DFT results

1. H in an interstitial site at the N-terminated wurtzite-AlN(000-1)/Al3Sc(111) coincidence interface, one solute atom per 1.16 nm², with AlN strained 3.2% and 3.2% to fit a 4:13 surface-cell match at 13.9° rotation: r2SCAN meta-GGA (remark: not checked against measurements; an idealized interface, with no sites tried inside the AlN; on the faces it's nearly two separate defects; the conductor would break within itself first; the fracture surfaces are metastable; includes a transfer of charge that parted faces wouldn't have) free-surface segregation energy from an interstitial site in bulk Al3Sc (negative if bound) (solute on the AlN fracture surface) -3.11 eV